Computed values

1. AsP6Sb [R3]: DFT-LDA (remark: doubtful: it includes the strain energy of another functional's geometry) enthalpy of mixing ΔH_mix from the R3 end members AsP3 and SbP3 10.95 meV/atom